First-principles data

Formula; Space group; Case; Theory; Remark; Energy of formation [eV per atom]
monoclinic Hf₈VMo; P2/m; 1 + 1 superlattice; MACE-MPA-0 (machine-learned potential); -; 0.09
tetragonal barium hydride iodide; P4/nmm; -; DFT-LDA; -; -1.67
trigonal Au₂In₂Sn; P3m1; -; r2SCAN meta-GGA; -; -0.06
orthorhombic PtGeO; Pca2₁; -; r2SCAN meta-GGA; -; -0.93
tetragonal CsBaSb; P4/nmm; -; mBEEF; doubtful: it includes the strain energy of another functional's geometry; -0.91
rhombohedral InAlSe₃; R3m; -; r2SCAN+D3(BJ); -; -0.82
orthorhombic Sn₂Ge₂SPoTe₂; Cmm2; 2 + 2 superlattice; DFT (PBEsol); -; -0.16
rhombohedral In₄SeS; R3̄m; 2 + 2 superlattice; HSE06 hybrid DFT; -; -0.31